{"compound": "InGaTe2", "system": "Zn substituting for In in a sheet, 1 in 9", "method": "PBEsol", "substitution energy [eV]": 0.70}
{"compound": "Y4Rh3Pd", "space_group": "P4/mmm, no. 123", "system": "nickel-on-rhodium substitution (Ni_Rh) (site 3 of 3), 1-in-12 replacement", "method": "BEEF-vdW", "mean density of states in a window of roughly ±0.4 eV centred on E_F [states/eV per atom]": 0.561}
{"compound": "RuGaF6", "space_group": "R-3, no. 148", "method": "HSE06", "remark": "doubtful", "calculated maximum gap around the Fermi energy [eV]": 2.800}
{"compound": "Cd3HgSe2Te2", "space_group": "Pm", "system": "P substituting for Se (next to 3 Cd and 1 Hg), 1 in 8", "method": "HSE06", "calculated maximum gap around the Fermi energy [eV]": 0.597, "calculated E_LUMO − E_HOMO [eV]": 0.000}
{"compound": "CeRu2P2", "space_group": "I4/mmm", "system": "(100) surface, 8.0 Å film", "method": "HSE06", "calculated band gap [eV]": 0.00}
{"compound": "Cd3ZnS2Te2", "space_group": "P3m1, no. 156", "method": "MACE-MPA-0+D3(BJ) (machine-learned potential)", "elastic stiffness constant C44 [GPa]": 10.45, "VRH Poisson's ratio": 0.372, "polycrystalline longitudinal elastic wave velocity v_l [km s⁻¹]": 3.501, "polycrystalline shear wave velocity [km s⁻¹]": 1.579, "θ_D^el [K]": 173.8}
{"compound": "Mo3As", "space_group": "Pm-3n", "method": "HSE06", "V/N [Å³/atom]": 14.8}
{"compound": "Mg2VO3", "space_group": "Immm", "system": "neutral V vacancy, 48-atom cell", "method": "r²SCAN", "calculated maximum gap around the Fermi energy [eV]": 2.276, "calculated E_LUMO − E_HOMO [eV]": 0.000}
{"compound": "Ru4Ir5", "space_group": "I4/mmm, no. 139", "system": "neutral vacancy on the iridium sublattice (V_Ir) (next to 6 Ir and 6 Ru), ruthenium-rich, 27 atoms/cell", "method": "SevenNet-0 (machine-learned potential)", "E_form [eV]": 1.77}
{"compound": "TlNiGaF6", "space_group": "P312, no. 149", "system": "neutral interstitial lithium atom (Li_i), 27-atom cell, μ_i = μ_i(pure element)", "method": "AM05", "remark": "doubtful: it includes the strain energy of another functional's geometry", "E_form [eV]": -1.94}
{"compound": "Cs6P2Se5S", "space_group": "Cm", "method": "SevenNet-0 (machine-learned potential)", "enthalpy of formation [eV atom⁻¹]": -0.93}
{"compound": "AmP", "space_group": "Fm-3m", "system": "(110) surface, 11.9 Å film", "method": "HISS", "remark": "doubtful: it includes the strain energy of another functional's geometry", "E_surf [J/m^2]": -0.22}